Simulation summary

SnGeTe2 in #166 / HSE06 (remark: doubtful: it includes the strain energy of another functional's geometry) / formation energy -0.1 eV/atom
Ge3Si6C5 in #160 / rev-vdW-DF2 / average DOS within approximately ±0.4 eV of the Fermi level 0.269 states/eV per atom
NbV4Rh5 in #123, -1.2% uniaxial strain along [100] / r2SCAN / atomic volume 14 Å^3/atom
Co5Ni3Pt2 in #38, +6.75% shear strain between [010] and [001] / r2SCAN+rVV10 / average DOS within approximately ±0.2 eV of the Fermi level 0.843 states/eV per atom / DOS spin polarization near EF -66.63 % / largest single-site spin moment (m_max) 2.110 μ_B
MgZnAl4O8 in #38 / PBEsol / photon energy at which the absorption coefficient reaches 10 μm⁻¹ 5.493 eV / optical reflectance for 589 nm light 9.785 % / index of refraction at 589 nm 1.910 / k (589 nm) 0.000 / index of refraction at 193 nm 2.180 / k (193 nm) 0.242
LaIr2Zn2 in #139 / SevenNet-l3i5 (machine-learned potential) (remark: without LO-TO splitting) / highest Γ-point phonon frequency 226 cm⁻¹
hexagonal Gd2O3 in P-3m1, +3.6% shear strain between [11-20] and [1-100] / HLE17 / largest single-site spin moment (m_max) 6.646 μ_B
Pt6Pd5Si in #65 / PBEsol / formation energy -0.2 eV/atom
Ga2AlB2N5 in Imm2, +1.8% shear strain between [010] and [001] / PBEsol / median energy of optical excitations 8.867 eV / E(ε) − E(0) 1.914 meV/atom / shear stress component 3.886 GPa
Ga6AlInAs7Sb in #8, -1.5% uniaxial strain along [001], other dimensions held / LAK / CBM effective mass 0.10 m_e
Cd4HgZnTe6 in P3m1, +1% uniaxial strain along [0001] / PET-OMat-S (machine-learned potential) / atomic volume 36 Å^3/atom
fcc Ar in #225 / mTASK (remark: doubtful) / direction-averaged hole mass mh (harmonic mean) 4.966 m_e